Dy3Al4 (space group Immm, No. 71) / r2SCAN, for the best-conducting or the mean polarisation / energy of the first plasmon for the polarisation of highest conductivity or averaged over polarisations: 14.25 eV
Sc5SbSe4 (space group Immm, No. 71) / r2SCAN+rVV10, for the best-conducting or the mean polarisation (remark: above a zero of ε1 at 1.86 eV that is too damped to count) / energy of the first plasmon for the polarisation of highest conductivity or averaged over polarisations: 17.85 eV
Ta2Ni9Cu (space group P4/mmm, No. 123) / r2SCAN, for the best-conducting or the mean polarisation (remark: above a zero of ε1 at 0.39 eV that is too damped to count) / energy of the first plasmon for the polarisation of highest conductivity or averaged over polarisations: 16.34 eV
ScTiN2 (space group R-3m, No. 166), wavelength: 633, thickness: 10 / r2SCAN, for the best-conducting or the mean polarisation / energy of the first plasmon for the polarisation of highest conductivity or averaged over polarisations: 1.98 eV
MnFeGa2 (space group I4/mmm, No. 139) / r2SCAN+rVV10, for the best-conducting or the mean polarisation (remark: above a zero of ε1 at 0.42 eV that is too damped to count) / energy of the first plasmon for the polarisation of highest conductivity or averaged over polarisations: 16.32 eV
Th2Cu2Sn (space group P4/mbm, No. 127) / r2SCAN+rVV10, for the best-conducting or the mean polarisation (remark: above a zero of ε1 at 0.98 eV that is too damped to count) / energy of the first plasmon for the polarisation of highest conductivity or averaged over polarisations: 13.89 eV
Pr3HfSb5 (space group P63/mcm) / r2SCAN, for the best-conducting or the mean polarisation (remark: above a zero of ε1 at 1.15 eV that is too damped to count) / energy of the first plasmon for the polarisation of highest conductivity or averaged over polarisations: 14.93 eV
Ba2PtGa (space group R3m, No. 160) / r2SCAN, for the best-conducting or the mean polarisation (remark: above a zero of ε1 at 0.77 eV that is too damped to count) / energy of the first plasmon for the polarisation of highest conductivity or averaged over polarisations: 3.67 eV
NaB6 (space group Pm-3m) / r2SCAN, for the best-conducting or the mean polarisation / energy of the first plasmon for the polarisation of highest conductivity or averaged over polarisations: 2.26 eV
TbScAgGa3 (space group P3m1, No. 156) / r2SCAN, for the best-conducting or the mean polarisation (remark: above a zero of ε1 at 0.48 eV that is too damped to count) / energy of the first plasmon for the polarisation of highest conductivity or averaged over polarisations: 13.67 eV
Sc6GeSe5 (space group C2/m, No. 12) / r2SCAN, for the best-conducting or the mean polarisation (remark: above a zero of ε1 at 1.61 eV that is too damped to count) / energy of the first plasmon for the polarisation of highest conductivity or averaged over polarisations: 18.27 eV